We ran ωB97X-D3(BJ) on gaseous Ba(OH)2⁻ (doublet, anion of: dihydroxobarium) and found that its distance from central Ba to ligand O is 2.316 Å and its O-Ba-O bond angle is 118 °. When gaseous BaO⁺ (doublet, cation of: barium monoxide) is calculated with ωB97X-D3(BJ), the internuclear separation R(Ba–O) is 2.061 Å.